Simulation summary

interstitial H in amorphous In-Hf-O with an In/Hf atomic ratio of 5/1 (EF − E_CBM = 0, Δμ = 0 with respect to ½H2) was studied in HISS (remark: a learned potential made the glass; not checked against measurements), where its standard deviation over sites of the formation energy (charge +1) equals 0.21 eV and its standard deviation over sites of the formation energy (charge -1, counting only the hydride at -1) equals 0.32 eV.
Cl at an interstitial site in amorphous In-Ga-Zn oxide (In:Ga:Zn = 2:1:2 at. ratio) (EF − E_CBM = 0, Δμ = 0 with respect to ½Cl2) was studied in HISS (remark: a learned potential made the glass; not checked against measurements), where its standard deviation over sites of the formation energy (charge -1) equals 0.57 eV.